Q: What does r²SCAN+rVV10 give for TaSe2S (Cmcm)?
A: The mean interband ε″ (800–2500 nm) is 10.

Task: estimate the r2SCAN meta-GGA result for Ni₂VGa (#139).
Answer: mean interband ε″ (800–2500 nm) 36

Q: What does r2SCAN meta-GGA give for Ti₂Pt₂In (#127)?
A: The mean interband ε″ (800–2500 nm) is 38.

Task: estimate the r2SCAN meta-GGA result for La₄CO₃ (#13).
Answer: mean interband ε″ (800–2500 nm) 2.4

Q: What does r²SCAN+rVV10 give for BaAg₂BiP (#129)?
A: The mean interband ε″ (800–2500 nm) is 13.

Q: What does r2SCAN meta-GGA give for Ti₂AgSn (#123)?
A: The mean interband ε″ (800–2500 nm) is 30.

Task: estimate the r2SCAN meta-GGA result for Ca₂Ni₃P₄ (#115).
Answer: mean interband ε″ (800–2500 nm) 22

Q: What does r2SCAN meta-GGA give for Zr₄CoBi₂ (#140)?
A: The mean interband ε″ (800–2500 nm) is 32.

Q: What does r2SCAN meta-GGA give for WPd₃ (#59)?
A: The mean interband ε″ (800–2500 nm) is 34.

Task: estimate the r2SCAN meta-GGA result for TiNi₃Al₂ (#123).
Answer: mean interband ε″ (800–2500 nm) 27

Task: estimate the r2SCAN meta-GGA result for Sc₂NbNi₉ (#123).
Answer: mean interband ε″ (800–2500 nm) 27

Task: estimate the r2SCAN meta-GGA result for CaAg₈Zn₂ (#12).
Answer: mean interband ε″ (800–2500 nm) 48